First-principles data

DFT (PBEsol) gives a (112̄0) slab of MgZnIn (about 9 Å thick, with Tl for the outermost In) a density of states within about 0.2 eV of the Fermi level of 0.394 states/eV per atom. HSE06 hybrid DFT predicts that an isolated sheet of SiTe in P3̄m1 (4 layers) has a density of states within about 0.2 eV of the Fermi level of 0.082 states/eV per atom. r2SCAN meta-GGA gives a Sc₃CoAl₃Sn₂(101̄0) slab in P6̄2m (6.0 Å film) a density of states within about 0.2 eV of the Fermi level of 0.635 states/eV per atom. HSE03 gives a CaPdAs₂(001) slab in Cmcm (6.9 Å film) a density of states within about 0.2 eV of the Fermi level of 0.431 states/eV per atom. DFT (PBEsol) predicts that a CrB-type VB(100) slab (4.5 Å film) has a density of states within about 0.2 eV of the Fermi level of 0.938 states/eV per atom. HSE06 hybrid DFT predicts that ZnIr₂Sn₂ in P3̄m1 has a density of states within about 0.2 eV of the Fermi level of 0.295 states/eV per atom. DFT (PBEsol) gives Sc₅PSe₄ in I4/m a density of states within about 0.2 eV of the Fermi level of 0.505 states/eV per atom, a shear modulus (Hill average) of 48.52 GPa, a Young's modulus (Hill average) of 123.3 GPa, an elastic constant C11 of 177.1 GPa, an elastic constant C12 of 52.47 GPa and an elastic constant C13 of 32.55 GPa. DFT (PBEsol) gives a Pd₆Sn₂Si(101̄0) slab in P6̄2m (18.0 Å film) a density of states within about 0.2 eV of the Fermi level of 0.273 states/eV per atom. r2SCAN+SOC predicts that Sc₂Hf₃N₄ in P3̄m1 has a density of states within about 0.2 eV of the Fermi level of 0.300 states/eV per atom. r2SCAN meta-GGA gives a Mg₃Y₃AuCu₂(101̄0) slab in P6̄2m (6.4 Å film) a density of states within about 0.2 eV of the Fermi level of 0.959 states/eV per atom. vdW-DF3-opt1 gives Ag₈Cu in P1̄ a density of states within about 0.2 eV of the Fermi level of 0.255 states/eV per atom. DFT (PBEsol) gives a (100) slab of PdGa₃ (about 8 Å thick, with Cd for the outermost Ga) a density of states within about 0.2 eV of the Fermi level of 0.376 states/eV per atom.